Task: estimate the HSE06 hybrid DFT result for NaBrF2 in P63/mmc.
Answer: calculated direct band gap 3.173 eV

Task: estimate the HSE12s result for ordered Cd0.5Hg0.5S0.25Se0.5Te0.25 in Amm2.
Answer: calculated direct band gap 0.310 eV

Q: What does DFT (PBEsol) give for ordered Mg0.75Zn0.25O in I4/mmm?
A: The calculated direct band gap is 3.611 eV.

Q: What does vdW-DF3-opt2 give for AsBrSe in P21/m?
A: The calculated direct band gap is 1.238 eV.

Task: estimate the r2SCAN+SOC result for AgGaMgSSe2 in P1.
Answer: calculated direct band gap 1.080 eV

Task: estimate the DFT-LDA result for AgSc3As2Se2 in P-4m2.
Answer: calculated direct band gap 1.418 eV

Task: estimate the DD-RSH-CAM result for ordered BeMgSe1.5Te0.5 in R3m.
Answer: calculated direct band gap 2.651 eV

Q: What does HSE06+D3(BJ) give for BSe in R-3m?
A: The calculated direct band gap is 3.921 eV.